Calculated properties

We ran HLE17 on tetragonal Ga3Al2As2Sb3(100) in I-4m2 (4.2 Å film) (remark: doubtful: the cells may differ in a second way, such as a distortion that only some of them made, so their differences needn't come from the stated change) and found that its conduction band minimum below the vacuum level is 4.77 eV.